Calculated properties

r²SCAN predicts that ScW3N6 in P6_3/mcm has a net magnetization of 0.00 μB/atom. Our DFT code (PBE-D3) gives Be ZIF with 2-Cl linkers containing Br at the 4,5-positions a refractive index n of 1.612, a static relative permittivity of 2.93 and a LCD of 7.81 Å. Our DFT code (PBE) predicts that NbN on nitride planes Al·Al·Al·Al·Al·Al·Al·Al·Al·Al·Al·Al·Al on GaN at +0% strain, In in channel plane 2 (remark: planes in order from the GaN) has an areal carrier density of 35.0 10¹²/cm², a mean height of the potential barrier of 1.60 eV, a minimum rumpling of a nitride plane of 0.57 Å, a depth of the two-dimensional electron system (2DES) of 3.71 Å and an energy difference between subbands of 0.861 eV. VASP (PBEsol with hybrid band edges) gives CuAlO2 grown at 1100 °C (anion share 1, Cu share 1) with Zn at a doping level of 10^17.6 cm⁻³ an acceptor ionization energy of 0.541 eV and a dopant supersaturation of -0.280 eV. r²SCAN gives 1T-ZrTe2 in P-3m1 an average volume per atom of 32.5 Å3/atom. r²SCAN gives Lu2CuAgPb2 in P3m1 a calculated Eg of 0.00 eV. PBE gives V8Pt in I4/mmm an average volume per atom of 13.6 Å3/atom. VASP (PBEsol with hybrid band edges) gives CuScO2 grown in a hydrogen ambient (10^−1 bar, 600 °C, anion share 0, Cu share 1) with Ca at a doping level of 10^18 cm⁻³ and given a post-growth anneal at 400 °C (remark: hydrogen from H2 or its compound with the anion, whichever gives it the lower chemical potential; in holes, at the solubility limit) a log10 of the maximum achievable doping in cm⁻³ of 17.42. r2SCAN+rVV10 predicts that Cs3SrSnCl7 in I4mm has an average volume per atom of 36.3 Å3/atom. PBE gives a (100)-oriented surface of Pa3Np in Pm-3m a surface formation energy of 1.62 J m-2. PBE predicts that LaRh in Fm-3m has a volumetric mass density of 8.01 g/cm^3, a signed distance to the hull of all other phases (positive above) of 125 meV/atom, a cohesive energy (E_coh) of 5.57 eV/atom and a DOS at EF of 0.17 per eV per atom. r²SCAN gives MgMnAu4Zn2 in R-3m an average volume per atom of 16.2 Å3/atom. DD-r2SCANH with spin-orbit coupling gives tin tetrachloride in P2_1/c a difference between the lowest direct and fundamental band gaps (E_dir − Eg) in DD-r2SCANH of 0.00 eV. PET-MAD predicts that a (131)-oriented surface of Pd2PtZn3 in Cmmm has an E_ads(CH4, molecular) (MLIP energies and geometries) of -0.12 eV and a dissociative adsorption energy of CH4 with fragments on neighboring sites, relaxed and evaluated with a machine-learned potential of 0.48 eV. HSE06 gives Ag2WSe4 in I-42m a calculated Eg of 1.51 eV. Our DFT code (PBEsol) gives Si: silicon with 1 As and 3 Si added, in charge state +2, structure 86823c an energy relative to the starting structure of 0.24 eV. r²SCAN predicts that KPb4LaF12 in C2/m has a volumetric mass density of 6.57 g/cm^3 and a cohesive energy (E_coh) of 4.52 eV/atom. r²SCAN gives arsenic trioxide in I-43d a formation energy of -1.17 eV/atom. When As2O3 (monoclinic, P21/c) is measured, the formation enthalpy is -653 kJ/mol (298 K). the study of a defect (r2SCAN+rVV10, against HSE06's band edges, with one trapped carrier's self-interaction removed) gives S_{Cl} in cesium antimony chloride in R3m a defect formation energy E_f (EF at midgap, most favorable chemical potentials) of 0.19 eV. Our DFT code (r2SCAN) gives SnSe:Na ([Na] = 10^17.3 cm⁻³, growth temperature 600 °C, anion share 1) a log10 of the p-type carrier density in 1/cm³ of 20.22, a log10 of the compensating charge concentration in cm⁻³ of 14.67 and a dopant supersaturation of -0.665 eV. r²SCAN gives a (121)-oriented surface of Ca2SmMg4Ge4 in Immm a surface formation energy of 0.73 J m-2. r²SCAN predicts that Ba2MoO5 in Pnma has a mean surface energy of the equilibrium morphology of 0.54 J m-2, an area fraction of the dominant facet family in the Wulff shape of 48 %, a Wulff shape flatness of 1.03, an elongation of the equilibrium crystal shape of 1.68, a sphericity of the equilibrium crystal shape of 0.87 and a formation energy at a particle size of 5 nm of -2.747 eV/atom. r2SCAN+U, scaled to measurement gives perovskite potassium zinc fluoride in Pm-3m a Mn²⁺ emission energy (r2SCAN+U) of 2.07 eV. r²SCAN gives LiAc2TaO6 in R-3 an average volume per atom of 13.3 Å3/atom.